Cs3AcSb2Te6 (C2/m, no. 12) | r2SCAN+rVV10 | formation energy -0.99 eV per atom
CoU2O6 (P321, no. 150) | r2SCAN+U | electron density of states mass 20 m_e | effective density of conduction states at 300 K 2.2e+21 per cm³ | distance to the next conduction band of its spin 0.00 eV | distance to the conduction bottom of the other spin 0.02 eV | hole density of states mass 24 m_e | effective density of valence states at 300 K 2.9e+21 per cm³
KNF5 (C2/m, no. 12) | r2SCAN+rVV10 shifted to the HSE06 gap | onset of direct absorption at 1 per μm 4.46 eV | calculated onset above band gap 0.06 eV | onset of direct absorption at 10 per μm 4.68 eV | direct absorption at 589 nm 0.00 per μm | efficiency of an ideal solar cell 0.5 μm thick by direct absorption 0.0 %
CaLaPdPt (Amm2, no. 38) | r²SCAN | bulk modulus 70 GPa